{"compound": "AgLaTe₂", "space_group": "P4̄2₁m", "method": "HSE06", "hole effective mass (harmonic mean over directions) [m_0]": 0.502}
{"compound": "HgSnSrO₂Br₂", "space_group": "Cm", "method": "mTASK", "remark": "doubtful", "hole effective mass (harmonic mean over directions) [m_0]": 1.666}
{"compound": "SnNaAs", "space_group": "R3m", "method": "PBEsol", "hole effective mass (harmonic mean over directions) [m_0]": 0.394, "shear modulus (VRH average) [GPa]": 17.19, "E_VRH [GPa]": 43.36, "elastic stiffness constant C11 [GPa]": 71.23, "elastic stiffness constant C12 [GPa]": 19.51}
{"compound": "Cd₃BeS₂Te₂", "space_group": "R3m", "method": "r2SCAN", "hole effective mass (harmonic mean over directions) [m_0]": 0.315}
{"compound": "Pb₃Zn₃Se₅Te", "space_group": "P3m1", "method": "r2SCAN", "hole effective mass (harmonic mean over directions) [m_0]": 0.515}
{"compound": "Cu3Al3SiSe8", "space_group": "P-4", "method": "PBEsol", "hole effective mass (harmonic mean over directions) [m_0]": 0.524, "shear modulus (VRH average) [GPa]": 28.10, "E_VRH [GPa]": 72.77, "elastic stiffness constant C11 [GPa]": 83.52, "elastic stiffness constant C12 [GPa]": 41.10}
{"compound": "CdLi₂I₄", "space_group": "Cmmm", "method": "LDA", "remark": "doubtful", "hole effective mass (harmonic mean over directions) [m_0]": 0.953}
{"compound": "In3GaSb4", "space_group": "Pmm2", "method": "mTASK", "remark": "doubtful: the gap is so narrow that the bands may be inverted", "hole effective mass (harmonic mean over directions) [m_0]": 0.047}
{"compound": "GaCo₂LiSe₄", "space_group": "I4̄2m", "method": "PBEsol+U", "remark": "doubtful", "hole effective mass (harmonic mean over directions) [m_0]": 1.430}
{"compound": "LiSr2AuO4", "space_group": "P4/mmm", "method": "M11-L", "hole effective mass (harmonic mean over directions) [m_0]": 1.651}
{"compound": "Cd₄SbAsI₂", "space_group": "I4̄", "method": "PBEsol", "hole effective mass (harmonic mean over directions) [m_0]": 0.581, "shear modulus (VRH average) [GPa]": 9.36, "E_VRH [GPa]": 25.47, "highest phonon frequency at q = 0 for the cell used in the calculation [cm-1]": 231.0, "alloy formation enthalpy from the I4̄2d parent compounds Cd₂AsI and Cd₂SbI [meV per atom]": 1.637, "Poisson's ratio (Voigt–Reuss–Hill average)": 0.361}
{"compound": "ordered NaScS₁.₅Te₀.₅", "space_group": "C2", "method": "PBEsol", "remark": "doubtful", "hole effective mass (harmonic mean over directions) [m_0]": 1.584}
{"compound": "ordered In₀.₂Al₀.₈P₀.₂Sb₀.₈", "space_group": "I4̄", "method": "PBEsol", "hole effective mass (harmonic mean over directions) [m_0]": 0.200, "shear modulus (VRH average) [GPa]": 29.62, "E_VRH [GPa]": 75.70, "elastic stiffness constant C11 [GPa]": 90.13, "elastic stiffness constant C12 [GPa]": 36.86}
{"compound": "Al₂CuSe₃Cl", "space_group": "Cm", "method": "PBEsol", "remark": "doubtful", "hole effective mass (harmonic mean over directions) [m_0]": 0.815}
{"compound": "ordered MgGe₂TeS₀.₅Se₁.₅", "space_group": "Cm", "method": "TM", "hole effective mass (harmonic mean over directions) [m_0]": 0.427}
{"compound": "RbKS", "space_group": "P6₃/mmc", "method": "MS2", "hole effective mass (harmonic mean over directions) [m_0]": 0.845}
{"compound": "CsSbS₂", "space_group": "R3m", "method": "LDA", "hole effective mass (harmonic mean over directions) [m_0]": 1.259}
{"compound": "Rb3LaI6", "space_group": "C2/m", "method": "PBEsol", "remark": "doubtful", "hole effective mass (harmonic mean over directions) [m_0]": 6.744}
{"compound": "OsAs4", "space_group": "C2221", "method": "LDA", "remark": "doubtful: the gap is so narrow that the bands may be inverted", "hole effective mass (harmonic mean over directions) [m_0]": 0.417}
{"compound": "ordered Mg₀.₅Zn₀.₅SnSe₁.₅Te₀.₅", "space_group": "Cm", "method": "AM05", "hole effective mass (harmonic mean over directions) [m_0]": 0.227}
{"compound": "Sb₃AsNb₄O₁₆", "space_group": "P1", "method": "r2SCAN", "hole effective mass (harmonic mean over directions) [m_0]": 1.624}
{"compound": "Zn3SiGe2P6", "space_group": "C2", "method": "vdW-DF-cx", "hole effective mass (harmonic mean over directions) [m_0]": 0.198}
{"compound": "Fr2Na2TeSe", "space_group": "Imma", "method": "PBEsol", "hole effective mass (harmonic mean over directions) [m_0]": 0.880, "shear modulus (VRH average) [GPa]": 8.25, "E_VRH [GPa]": 21.37, "highest phonon frequency at q = 0 for the cell used in the calculation [cm-1]": 187.8, "alloy formation enthalpy from the P4/nmm parent compounds FrNaTe and FrNaSe [meV per atom]": 9.964, "Poisson's ratio (Voigt–Reuss–Hill average)": 0.295}
{"compound": "ordered RaSr₀.₅Ca₀.₅Br₄", "space_group": "C2/m", "method": "SG4", "remark": "doubtful", "hole effective mass (harmonic mean over directions) [m_0]": 1.103}